r2SCAN molecular dynamics predicts that one impact of a neutral 25 eV Ar atom on (100)-oriented silicon with 13.5 × 10¹⁴ chlorine atoms/cm² added to its bare p(2×2) asymmetric-dimer surface (normal impact, in-plane distance from the aim point 1.76 Å for Cl (depth 2.7 Å) and 1.50 Å for Si (depth 7.7 Å), sample at 0 K, depths referenced to the topmost host atom, negative outward) (remark: one trajectory, not a mean) has a nearest-neighbor distance of the projectile at t = 38.3 fs of 2.37 Å, a nearest-neighbor distance of the projectile at t = 44.9 fs of 2.06 Å, a nearest-neighbor distance of the projectile at t = 108.5 fs of 1.91 Å, a nearest-neighbor distance of the projectile at t = 257.7 fs of 2.57 Å, a nearest-neighbor distance of the projectile at t = 452.7 fs of 2.69 Å and a nearest-neighbor distance of the projectile at t = 725.7 fs of 4.02 Å.